{"formula": "orthorhombic (Pca2_1) Hf0.5Zr0.5O2(001) ferroelectric capacitor with W(110) electrodes at zero bias", "case": "8 cation planes thick, ordered alloy, bcc W strained to fit the film, abrupt single-domain model, polarization counted from cubic fluorite, with Mg in place of all the outermost cations and 1 O removed for each outermost cation at its top interface, polarized away from the top interface, planes counted from the interface that the polarization points away from", "xc": "r2SCAN+rVV10", "remark": "not checked against measurements; the film became distorted at an interface", "N(EF) in cation plane 7 [per eV per cation]": 0.0092, "N(EF) in cation plane 8 [per eV per cation]": 0.24}